DFT results

## monoclinic PbSnPd6Zn4 (C2/m, no. 12), on the lattice of Mg4Pd6SnPb
SOGGA11 results
calculated electronic band gap: 0.0 eV

## pyrochlore Bi2Sn2O7 (Fd-3m), +2% biaxial strain in the (110) plane
r2SCAN results
effective mass of electrons: 0.40 mₑ

## monoclinic ZnCu2SiSSe3 (Cm, no. 8), Cm order with 50% unlike pairs
r2SCAN results
atomic volume: 20 Å^3/atom

## Y6CoBiSb (P-6), +3% biaxial strain in the (10-10) plane
SCAN results
remark: doubtful: the average over energy may be far from the value at the Fermi level itself, and can even change the other way
electronic density of states near the Fermi level (within about 0.2 eV): 1.216 states/eV per atom

## orthorhombic Sn2MgSrSe4 (Cmmm, no. 65), +3% biaxial strain in the (100) plane
PBEsol results
atomic volume: 27 Å^3/atom

## monoclinic Al4CdSbAs3Se (Pm, no. 6), +2.25% biaxial strain in the (100) plane, other dimensions held
MS2 results
calculated electronic band gap: 1.2 eV

## monoclinic Ga2MgSrBaP4 (Cm, no. 8)
r2SCAN results
effective mass of electrons: 0.33 mₑ

## orthorhombic magnesium indate (MgIn2O4) (Cmce, no. 64)
r2SCAN results
effective mass of electrons: 0.22 mₑ

## RuPt3 (P4/nmm), at 10 GPa
PET-OMAD-S (machine-learned potential) results
atomic volume: 14 Å^3/atom

## monoclinic Ni8Pt3Fe (P2/m, no. 10), +1.5% biaxial strain in the (100) plane
PBEsol results
longest Pt bond length in the first coordination shell: 2.590 angstrom
ε_⊥ (normal to the (100) plane): -1.449 %

## monoclinic Al3Ga2BAs6 (Cm, no. 8), +1.2% biaxial strain in the (010) plane
PBEsol results
atomic volume: 22 Å^3/atom

## Pb2CdSnTe4 (Cccm), +1.6% uniaxial strain along [100], other dimensions held
mBEEF results
electronic density of states near the Fermi level (within about 0.4 eV): 0.093 states/eV per atom

## rhombohedral MgSrS2O8 (R-3, no. 148)
r2SCAN results
remark: doubtful
direction-averaged hole mass m_h (harmonic mean): 3.113 mₑ

## trigonal W2MgO6 (P-31m, no. 162)
PBEsol results
remark: without LO-TO splitting
ω_max(Γ): 724 cm⁻¹

## Ca3WO6 (P21/c)
RS-DDH results
calculated smallest direct gap: 5.540 eV

## alpha-niobium(IV) oxide (I41/a, no. 88), -1% biaxial strain in the (001) plane
PBEsol results
remark: without LO-TO splitting
ω_max(Γ): 771 cm⁻¹

## monoclinic HfBaAsPO8 (Cm, no. 8)
HSE06 results
minimum first-shell coordination distance d_min of P: 1.504 angstrom
longest P bond length in the first coordination shell: 1.549 angstrom

## rhombohedral Mo3NbHf2 (R-3m, no. 166), -1% biaxial strain in the (0001) plane
PBEsol+D3(BJ) results
calculated electronic band gap: 0.0 eV

## monoclinic NiMg4O5 (C2/m, no. 12), spins up-up-down
HSE06 results
calculated electronic band gap: 5.4 eV

## trigonal Au2PbBaAs2 (P-3m1, no. 164), +1.6% biaxial strain in the (11-20) plane
AM05 results
electronic density of states near the Fermi level (within about 0.2 eV): 0.183 states/eV per atom

## hexagonal NiMg2 (P6222, no. 180), +0.75% shear strain between [11-20] and [1-100]
r²SCAN+rVV10 results
electronic density of states near the Fermi level (within about 0.4 eV): 0.476 states/eV per atom

## tetragonal In3PtZr4 (P4/mmm, no. 123)
PBEsol results
formation energy: -0.5 eV per atom

## trigonal Mo4Ta3Nb2 (P-3m1, no. 164)
MACE-MPA-0 (machine-learned potential) results
atomic volume: 17 Å^3/atom

## MnPd2Al4 (R-3m)
PBEsol results
atomic volume: 15 Å^3/atom